1. freestanding (-111)-oriented monoclinic HfO2 (P21/c) thin film with a thickness of 8 cation layers, with 4 H2O taken up on each face per 44 Å² cell: r2SCAN+rVV10 (remark: not checked against measurements) mean bond length of OH bound to 2 cations (at the surface) 2.16 Å, mean Bader charge of OH bound to 2 cations (at the surface) -0.69 e, mean Bader charge of H2O bound to no cations (at the surface) -0.01 e, mean bond length of H2O bound to 1 cation (at the surface) 2.31 Å, mean Bader charge of H2O bound to 1 cation (at the surface) 0.01 e
2. a free-standing (011) film of 8 cation layers cut from polar orthorhombic (Pca21) ZrO2, polar axis c, with 1 NH3 taken up on each face per 38 Å² cell: r2SCAN+rVV10 (remark: not checked against measurements; it may have no barrier to the lower form; only metastable) mean bond length of OH bound to 2 cations (at the polarization's negative face) 2.21 Å, mean Bader charge of OH bound to 2 cations (at the polarization's negative face) -0.71 e
3. a free-standing (111) film of 5 cation layers cut from monoclinic (P21/c) Hf0.5Zr0.5O2, Hf and Zr in alternate planes, with 4 H2O taken up on each face per 49 Å² cell: r2SCAN+rVV10 (remark: not checked against measurements; sensitive to the arrangement of H) mean bond length of OH bound to 2 cations (at the face with the lower vacuum level) 2.15 Å, mean Bader charge of OH bound to 2 cations (at the face with the lower vacuum level) -0.69 e, mean bond length of H2O bound to 1 cation (at the face with the lower vacuum level) 2.36 Å, mean Bader charge of H2O bound to 1 cation (at the face with the lower vacuum level) 0.01 e